DFT results

When the reaction O-H* + O-InMe2* → (O)2InMe* + CH4 (later ligand exchange; following O-H* + InMe3 → O-InMe2* + CH4; the grafted In is bonded to one O of the surface) on amorphous SiO2 with 4.1 OH per nm² (1.45 nm² cell) is calculated with r2SCAN+rVV10 (remark: this method missed its lab check on barriers; one patch of a glass that a learned potential made), the barrier height is 0.96 eV and the activation energy of the reverse reaction starting from the adsorbed products is 1.01 eV.

When the etch step *RuCl2 + *Cl → RuCl3(g) (the Ru is an adatom, and takes Cl from the terrace) on Ru(0001) with a terrace Cl density of 6.0 per nm² (1.01 nm² supercell) is calculated with rev-vdW-DF2//r2SCAN+rVV10 (remark: not checked against measurements; the product is barely a minimum), the Ea,rev (from the adsorbed products) is 0.02 eV.

When the gas-phase reaction Hf(CH3O)3Cp + Si(OH)(NH2)3 → Hf(OSi(NH2)3)(CH3O)2Cp + CH3OH (second reactant: a molecular model of a silanol on nitride; surface modeled: silicon nitride) is calculated with transition-state theory with Eckart tunneling on r2SCAN-D4//ωB97X-D3(BJ) (remark: not checked against measurements; overstated, as the saddle lies below the reactants), the log10(k∞/cm³ molecule⁻¹ s⁻¹) at 100 °C is -12.6, the log10(k∞/cm³ molecule⁻¹ s⁻¹) at 200 °C is -13.6, the log10(k∞/cm³ molecule⁻¹ s⁻¹) at 300 °C is -14.2 and the log10(k∞/cm³ molecule⁻¹ s⁻¹) at 400 °C is -14.6.

We ran optB88-vdW//r2SCAN+rVV10 on the reaction MoCl5 → MoCl4* + Cl* at a full inhibitor layer of pyridine (bound by pyridine → C5H4N* + ½ H2; 4.7 per nm²) on clean (111) surface of copper (surface cell area 1.48 nm²) (remark: not checked against measurements; from a constrained structure, not a true saddle; the adsorbed precursor is ionized, so this holds only at about one per cell; the inhibitors move aside, over an unknown barrier; the top may be a constrained point on the way into the layer) and found that its activation barrier from the adsorbed state is 1.52 eV.

We ran r2SCAN+rVV10 on 5-layer WSe2 with AbA BcB AbA BcB AbA stacking (stacking written from the bottom layer up, anion sites capitalized) (remark: not checked against measurements) and found that its interlayer binding energy per interface is 21.88 meV/Å².

We ran CCSD(T)//ωB97X-D3(BJ) on the gas-phase ion-pair formation e⁻ + GeCl3Br → GeCl2Br⁺ + Cl⁻ + e⁻ (remark: not checked against measurements) and found that its minimum energy thermochemically required for the reaction at 0 K is 8.56 eV.

When rutile TiO2 with 1 Ge for Ti in 8 formula units ((001) film at +2% biaxial strain, space group P-1, the ideal rutile cell's axes a ≤ b, single domain at 0 K and fixed strain) is calculated with r2SCAN+rVV10 with PBEsol's Born charges and ε∞ (remark: this method missed its lab check; functionals disagree on whether it's polar; undoped rutile TiO2 comes out much too soft), the large-signal out-of-plane permittivity over ±1 MV/cm is 163, the through-thickness polarization induced by a 1 MV/cm field is 14.32 μC cm⁻² and the stored energy density at an out-of-plane field of 1 MV/cm is 6.67 J/cm³.

When LiPd (P-6m2, hexagonal) (no grain boundaries, completely diffuse surface scattering, orientation average) is calculated with r2SCAN + a Boltzmann size-effect model (remark: not checked against measurements; its bulk resistivity comes from a calculation that missed its lab check), the electrical resistivity at T = 295 K for a square cross-section interconnect line with 5 nm width is 41.7 μΩ cm, the electrical resistivity at T = 295 K for a square cross-section interconnect line with 10 nm width is 23.2 μΩ cm, the electrical resistivity at T = 295 K for a square cross-section interconnect line with 20 nm width is 13.8 μΩ cm and the electrical resistivity at T = 295 K for a square cross-section interconnect line with 50 nm width is 8.07 μΩ cm.

We ran r2SCAN+rVV10 on monoclinic P21/c HfO2 with 12.5% cation-site Gd doping and 3.12% of O sites vacant for charge compensation (in-plane cell vectors of the polar phase's (001) plane scaled by 0% biaxial strain, own orientation of lowest energy, one special quasi-random Hf28Gd4O62 cell) and found that its effective CN of Gd is 6.7, its mean bond length of gadolinium atoms is 2.306 Å, its effective CN of Hf is 6.5, its mean bond length of hafnium atoms is 2.119 Å, its effective CN of O is 3.3 and its mean bond length of oxygen atoms is 2.132 Å.

When an isolated pair of neutral He and Te atoms (lowest electronic state found, relative to the separate atoms) is calculated with scalar-relativistic Hartree-Fock (remark: not checked against measurements), the pair interaction energy at an interatomic distance of 0.1 Å is 6965.7 eV, the pair interaction energy at an interatomic distance of 0.125 Å is 4814.1 eV, the pair interaction energy at an interatomic distance of 0.15 Å is 3516.6 eV, the pair interaction energy at an interatomic distance of 0.2 Å is 2101.6 eV, the pair interaction energy at an interatomic distance of 0.25 Å is 1357.5 eV and the pair interaction energy at an interatomic distance of 0.3 Å is 908.0 eV.

We ran r2SCAN+rVV10//rev-vdW-DF2 on the reaction SiI2OC(CH3)(CHC(CH3)(O))* → SiIOC(CH3)(CHC(CH3)(O))* + I* on Co/Si-terminated CoSi(100) (remark: the same calculation in rev-vdW-DF2 missed its lab check; an adsorbate has partly split; only an estimate, as no saddle converged; the slab's lower magnetic state isn't used) and found that its activation energy from the adsorbed reactant is 0.10 eV.

We ran r2SCAN on HSE06 geometries on a Ti_Si center in 4H-silicon carbide (polytype 4H, quasicubic (k) site of the Si sublattice, defect charge -1, total spin 1/2, local symmetry ≈ C1) (remark: not fully relaxed; sensitive to the k-mesh) and found that its integrated spin density summed over all C sites is 0.11 electrons, its integrated spin density summed over all Si sites is 0.18 electrons and its integrated spin density summed over all Ti sites is 0.72 electrons.

When amorphous gallium zinc oxide (5:1 Ga:Zn) with one O replaced by F (O site, d(Ga–O) = 1.81, 1.84 Å and d(Zn–O) = 2.08 Å in the defect-free cell) is calculated with HSE06 (relaxed in HSE06) (remark: a learned potential made the glass; not checked against measurements; one site in one model), the ΔE_rxn of O vacancy filling (½F2 reference, charge 0 → +1, EF = EC, negative when favored) is -3.19 eV and the ΔE_rxn of O vacancy filling (½F2 reference, charge +2 → +1, EF = EC, negative when favored) is -4.61 eV.

When CHCCHCC* dissociation to CCCHCC* + H* on the CoAl(110) surface exposing both Al and Co is calculated with RPBE//rev-vdW-DF2, the activation energy from the adsorbed reactant is 1.09 eV.

We ran r2SCAN on r2SCAN+rVV10 geometries on reacted SiF4 (split into F3Si (on Ru) and F (on Al and Ru)) on bare RuAl (110) substrate (adsorbed at an areal density of 1.00/nm²) (remark: other products may be lower) and found that its electron work function (EWF) with adsorbate is 5.65 eV.

When HCl on an initially clean (111) surface of CoSi2, topmost layers Si-Co-Si (0.91 intact molecules per nm²) is calculated with r2SCAN+rVV10 (remark: not checked against measurements), the E_ads (negative for stable adsorption) is -0.21 eV.

We ran ωB97M-V/SMD//B3LYP-D4 on the third intermediate in the aqueous cleavage of the Si-N bond of SiF3-NHSiH3 (a cluster model of silicon nitride) by water (helped by ethylenediamine) (3 further explicit waters, etchant at 1 mol/L, associative path; at this point: adduct) and found that its Wiberg bond order between the central Si and the leaving N is 0.44, its intrinsic atomic orbital partial charge on the central silicon atom is 1.99 e, its IAO charge on the leaving N is -0.95 e and its bond order (Wiberg) of the new Si–O linkage is 0.77.

We ran HSE06 on the O_N–F_O complex in disilicon dinitride oxide (Si2N2O) (Cmc21, orthorhombic) (most stable geometry for each charge state) (remark: not checked against measurements) and found that its relaxation volume of the defect with charge -2, electron chemical potential at the VBM is 4.9 Å3, its relaxation volume at charge -2, Fermi level at the bottom of the conduction band is -13.7 Å3, its strain derivative of the defect formation energy, dE_f/dε, for biaxial tension in the (001) plane, q = -2, EF at the VBM is 31 meV/% and its strain derivative of the defect formation energy under uniaxial tension along [100], charge state -2, Fermi level at the VBM is -122 meV/%.

We ran r²SCAN on an H atom (neighbours Zn at 1.69 Å (which has 3 O), Zn at 2.06 Å (4 O); nearest O at 2.79 and 2.85 Å) at interstitial H (charge -1; as H on metal; nearest metals Zn at 1.7 Å, Zn at 2.1 Å, Ga at 2.5 Å, In at 3.2 Å and Zn at 3.4 Å) in amorphous In-Ga-Zn oxide (In:Ga:Zn = 1:3:2) (remark: such values missed their lab check, which had only other elements; a learned potential made the glass; usually not the lowest form at this charge) and found that its ²H quadrupolar coupling constant (C_Q) is 0.048 MHz and its quadrupolar asymmetry is 0.15.

When the formation of Al(CH3CH(CH2)CH3)3I* and ScI2* from Al(CH3CH(CH2)CH3)3* and ScI3* on the Al/Sc termination of Al3Sc(111) is calculated with harmonic transition-state theory on optB88-vdW//rev-vdW-DF2 (remark: the same calculation in rev-vdW-DF2 missed its lab check on barriers; no saddle, and the path may rise further), the base-10 logarithm of the per-site forward rate constant in s⁻¹ at 200 °C and unit coverages is 2.2, the base-10 logarithm of the per-site forward rate constant in s⁻¹ at 300 °C and unit coverages is 4.2 and the base-10 logarithm of the per-site forward rate constant in s⁻¹ at 400 °C and unit coverages is 5.6.

We ran HSE06 on Ca-doped polar orthorhombic ZrO2 (Pca2₁) with Ca on 9.38% of cation sites and charge-compensating vacancies on 4.69% of O sites (stress-free, Zr29Ca3O61 SQS supercell, one configuration) (remark: not checked against measurements; the polar phase is strongly distorted; uncertain, as one strain is very soft) and found that its polycrystalline bulk modulus in the Hill approximation is 159 GPa and its shear modulus (Voigt–Reuss–Hill average) is 70 GPa.

When O in place of N at the 180° domain wall on (10-10) in wurtzite GaN (the zigzag inversion boundary IDB*, charge +1, one defect per 99 Å² of wall) is calculated with HSE06 on r2SCAN+rVV10 geometries (remark: not checked against measurements; uncorrected for its images' field, which can attract the wall), the trapping energy of the defect at the domain wall, positive if attractive is 0.197 eV and the absolute energy difference between the two domains is 0.000 eV.

When the gas-phase dissociation TeH(NEtMe)⁺ → Te(NEtMe)⁺ + H is calculated with ωB97M-V//ωB97X-D3(BJ) (remark: not checked against measurements; a ground state's spin is unsure; spin-contaminated; the ion is at best metastable), the E_diss at 0 K is 2.51 eV.

When the reaction C6H6* → cyclo[CCHCHCHCHCH]* + H* on Si-terminated TiSi(210) (axes b < c < a) is calculated with rev-vdW-DF2 (remark: not checked against measurements), the reaction energy at infinite separation of the adsorbed species is 0.13 eV.